First-principles data

| Formula | Theory | Remark | Formation energy of the neutral defect relative to gas-phase F2 [eV] |
|---|---|---|---|
| fluorine ad-atom on a single freestanding sheet of 2H-phase MoS2 | HSE06 | not checked against measurements | -0.25 |